CdGeNAs [P3m1] by PET-OMat-S (machine-learned potential) => lowest zone-center optical phonon frequency (negative if imaginary) 63.89 1/cm